Co1 F4 Na1 (P21/c, monoclinic); r2SCAN+U; spin polarisation of a current along its best direction 0.0 %; largest altermagnetic splitting 0.00 eV; mean altermagnetic splitting 0.000 eV; lead of the best altermagnetic order over the best other -0.3 meV per magnetic atom
Co1 Mn1 O6 Te1 (P42nm, tetragonal); r2SCAN+U; spin polarisation of a current along its best direction 0.0 %; largest altermagnetic splitting 0.00 eV; mean altermagnetic splitting 0.000 eV; lead of the best altermagnetic order over the best other -19.7 meV per magnetic atom
orthorhombic BaVS3 (Cmc21, orthorhombic); r2SCAN+rVV10; spin polarisation of a current along its best direction 0.0 %; largest altermagnetic splitting 0.00 eV; mean altermagnetic splitting 0.000 eV; lead of the best altermagnetic order over the best other -22.2 meV per magnetic atom
Ba1 O3 Ru1 (Cmcm, orthorhombic); r2SCAN+rVV10; spin polarisation of a current along its best direction 0.0 %; largest altermagnetic splitting 0.00 eV; mean altermagnetic splitting 0.000 eV; lead of the best altermagnetic order over the best other -49.6 meV per magnetic atom
spinel MnSc2S4; r²SCAN; spin polarisation of a current along its best direction 0.0 %; largest altermagnetic splitting 0.00 eV; mean altermagnetic splitting 0.000 eV
Ba2 H5 Ni1 (Pmn21, orthorhombic); r²SCAN; spin polarisation of a current along its best direction 0.0 %; largest altermagnetic splitting 0.00 eV; mean altermagnetic splitting 0.000 eV; lead of the best altermagnetic order over the best other -7.6 meV per magnetic atom
Ni3 O4 (Cmmm, orthorhombic); r2SCAN+U; spin polarisation of a current along its best direction 0.0 %; largest altermagnetic splitting 0.00 eV; mean altermagnetic splitting 0.000 eV; lead of the best altermagnetic order over the best other -1.8 meV per magnetic atom
Rb2TcF6 (P-3m1); r²SCAN; spin polarisation of a current along its best direction 0.0 %; largest altermagnetic splitting 0.00 eV; mean altermagnetic splitting 0.000 eV